r2SCAN molecular dynamics gives the recoil ejection of Mo from the surface of initially bare Mo(110), then modified (added N: 1.2 per nm²) (kick along the outward normal to the Mo atom, which has 10 Mo-Mo and 1 Mo-N bonds to the surface and lies 1.10 Å below the highest atom, 0.84 nm² cell at 0 K, one trajectory after a recoil of 9.643 eV) a site-projected magnetic moment of the Mo (atomic spheres) at 13.41 fs of 0.00 μB, a site-projected magnetic moment of the Mo (atomic spheres) at 24.42 fs of 2.15 μB, a site-projected magnetic moment of the Mo (atomic spheres) at 38.48 fs of 3.13 μB, a site-projected magnetic moment of the Mo (atomic spheres) at 51.09 fs of 3.52 μB, a site-projected magnetic moment of the Mo (atomic spheres) at 67.62 fs of 3.80 μB and a site-projected magnetic moment of the Mo (atomic spheres) at 87.27 fs of 4.00 μB.